When the product complex of the gas-phase ligand exchange Co(acac)2 + SiCl4 → Co(acac)Cl + SiCl3OC(CH3)(CHC(CH3)(O)) (quartet; acac: acetylacetonate) is calculated with ωB97M-V//ωB97X-D3(BJ) (remark: not checked against measurements), the enthalpy at 298 K relative to the separated reactants is -36.7 kJ/mol.
When the reactant complex of the gas-phase protolysis HfI4 + HCOOH → Hf(HCOO)I3 + HI (singlet) is calculated with r2SCAN-D4//ωB97X-D3(BJ) (remark: not checked against measurements), the enthalpy at 298 K relative to the separated reactants is -65.0 kJ/mol.
When the product complex for the gas-phase ligand-exchange reaction WOCl₄ + Ga(CH₃)₃ → WO(CH₃)Cl₃ + Ga(CH₃)₂Cl (singlet) is calculated with PW6B95-D3(BJ)//ωB97X-D3(BJ) (remark: not checked against measurements), the enthalpy at 298 K relative to the separated reactants is -111.6 kJ/mol.
We ran ωB97M-V//ωB97X-D3(BJ) on the gas-phase adduct of InF₃ with CH₃SH preceding protonolysis to In(CH₃S)F₂ and HF (singlet) (remark: not checked against measurements) and found that its enthalpy at 298 K relative to the separated reactants is -103.8 kJ/mol.
When an intermediate complex in the ligand exchange NbHF₄ + BH₃ → NbH₂F₃ + BH₂F in the gas phase (singlet, with both the old and the new bonds) is calculated with PBE0-D3(BJ)//ωB97X-D3(BJ) (remark: not checked against measurements), the enthalpy at 298 K relative to the separated reactants is -76.7 kJ/mol.
We ran PBE0-D3(BJ)//ωB97X-D3(BJ) on the reactant complex of the gas-phase protolysis Cu(P(CH3)3)Cp + HCOOH → Cu(P(CH3)3)(HCOO) + CpH (singlet) (remark: not checked against measurements) and found that its enthalpy at 298 K relative to the separated reactants is -34.9 kJ/mol.
We ran PW6B95-D3(BJ)//ωB97X-D3(BJ) on the reactant complex of the gas-phase ligand exchange Nb(CH3)F4 + Al(CH3)3 → Nb(CH3)2F3 + Al(CH3)2F (singlet) (remark: not checked against measurements) and found that its enthalpy at 298 K relative to the separated reactants is -46.2 kJ/mol.
We ran PBE0-D3(BJ)//ωB97X-D3(BJ) on the pre-reaction complex of the gas-phase protolysis SnCl₄ + CH₃CH(CH₃)OH → Sn(CH₃CH(CH₃)O)Cl₃ + HCl (singlet) (remark: not checked against measurements) and found that its enthalpy at 298 K relative to the separated reactants is -41.9 kJ/mol.
We ran ωB97M-V//ωB97X-D3(BJ) on the reactant complex of the gas-phase protolysis Ti(OH)F3 + H2O → Ti(OH)2F2 + HF (singlet) (remark: not checked against measurements) and found that its enthalpy at 298 K relative to the separated reactants is -43.9 kJ/mol.
When an intermediate of the gas-phase abstraction RhCl3 + GeH3 → RhCl2 + GeH3Cl (doublet, with both the old and the new bonds) is calculated with PBE0-D3(BJ)//ωB97X-D3(BJ) (remark: not checked against measurements; a ground state's spin is unsure), the enthalpy at 298 K relative to the separated reactants is -245.9 kJ/mol.
When the gas-phase adduct of WBr₅ with CH₃CH₂OH preceding protonolysis to W(CH₃CH₂O)Br₄ and HBr (doublet) is calculated with ωB97M-V//ωB97X-D3(BJ) (remark: not checked against measurements; strong spin-orbit coupling is left out), the enthalpy at 298 K relative to the separated reactants is -81.3 kJ/mol.
We ran r2SCAN-D4//ωB97X-D3(BJ) on the gas-phase adduct of MoCl₂F₂ with HF preceding protonolysis to MoClF₃ and HCl (triplet) (remark: not checked against measurements) and found that its enthalpy at 298 K relative to the separated reactants is -41.1 kJ/mol.
We ran ωB97M-V//ωB97X-D3(BJ) on the post-reactive complex for InCl₃ + Si₂Cl₆ → In(SiCl₃)Cl₂ + SiCl₄ (silylation, gas phase) (singlet) (remark: not checked against measurements) and found that its enthalpy at 298 K relative to the separated reactants is -57.2 kJ/mol.
When the pre-reaction complex of the gas-phase protonolysis WOCl₄ + CH₃CH(CH₃)OH → WO(CH₃CH(CH₃)O)Cl₃ + HCl (singlet) is calculated with r2SCAN-D4//ωB97X-D3(BJ) (remark: not checked against measurements), the enthalpy at 298 K relative to the separated reactants is -75.8 kJ/mol.
We ran r2SCAN-D4//ωB97X-D3(BJ) on the product complex of the gas-phase reaction CoCp2 + SiCl(OSiH3)3 → CoCpCl + Si(OSiH3)3(cyclo[CHCHCHCHCH]) (doublet; second reactant: a molecular model of a chloride; surface modeled: silica) (remark: not checked against measurements) and found that its enthalpy at 298 K relative to the separated reactants is 49.9 kJ/mol.
We ran r2SCAN-D4//ωB97X-D3(BJ) on an intermediate of the gas-phase silylation Pt(acac)2 + SiHCl3 → Pt(SiCl3)(acac) + Hacac (singlet, whose only reacting bonds are the old Pt-O and the new Pt-Si; Hacac: acetylacetone (enol), acac: acetylacetonate) (remark: not checked against measurements) and found that its enthalpy at 298 K relative to the separated reactants is -79.8 kJ/mol.